Simulation summary

Within r²SCAN, tetragonal Y2MgGa9 (P4/mmm, no. 123) (remark: metallic, and in good metals electrons carry most of the heat) is found to have a B/G of 2.25, a longitudinal sound velocity of 4.19 km/s, a sound velocity vT (shear mode) of 2.21 km/s, a Debye-averaged speed of sound of 2.48 km/s, a T_Debye of 278 K and a theoretical minimum κL of 0.68 W/(m·K).
tetragonal CaNi2Si2 (I4/mmm, no. 139) was studied in r²SCAN, where its imaginary dielectric function ε2 (interband only) at 0.5 eV equals 58, its imaginary dielectric function ε2 (interband only) at 0.75 eV equals 38, its imaginary dielectric function ε2 (interband only) at 1 eV equals 24, its imaginary dielectric function ε2 (interband only) at 1.25 eV equals 15, its imaginary dielectric function ε2 (interband only) at 1.5 eV equals 10 and its imaginary dielectric function ε2 (interband only) at 2 eV equals 7.9.
orthorhombic W2CoRh5 (Amm2, no. 38) was studied in r²SCAN, where its net magnetization equals 0.21 μB/atom.
orthorhombic WRu6Al5 (Cmmm, no. 65) was studied in r²SCAN, where its W 5d orbital occupancy per atom equals 4.5, its barycentre of the filled part of the W 5d band referenced to the Fermi energy equals -3.70 eV, its Ru 4d orbital occupancy per atom equals 7.5, its barycentre of the filled part of the Ru 4d band referenced to the Fermi energy equals -2.36 eV, its Al 3p orbital occupancy per atom equals 2.0 and its barycentre of the filled part of the Al 3p band referenced to the Fermi energy equals -3.71 eV.
rhombohedral K2Hg(SO4)2 (R-3m, no. 166) was studied in r²SCAN, where its average electron effective mass equals 0.57 m0.
Within r²SCAN, monoclinic Ti4Zn3Al2 (C2/m, no. 12) is found to have an EFG tensor eigenvalue Vzz for Al of -3.12 ×10²¹ V/m², an asymmetry parameter of the electric field gradient at Al of 0.39, an Al quadrupolar coupling constant CQ (absolute value) of 11.0 MHz and a highest Al NQR frequency of 3.22 MHz.
Within r²SCAN, the 99Ru Mössbauer spectrum of SrPtRuO6 (P312) is found to have a Ru Mössbauer isomer shift with respect to ruthenium metal of 0.17 mm/s, a quadrupolar coupling constant at the Ru nucleus of 0.16 mm/s, an EFG tensor eigenvalue Vzz for Ru of 2.03 ×10²¹ V/m² and an asymmetry parameter of the electric field gradient at Ru of 0.00.
Within r²SCAN, trigonal ordered LaNi2Ga0.5Al0.5 (P-3m1, no. 164) is found to have a single-crystal elastic constant C11 of 167 GPa, a single-crystal elastic constant C12 of 70.4 GPa, a single-crystal elastic constant C13 of 55.5 GPa, a single-crystal elastic constant C33 of 121 GPa, a single-crystal elastic constant C44 of 21.8 GPa and a single-crystal elastic constant C14 of 1.1 GPa.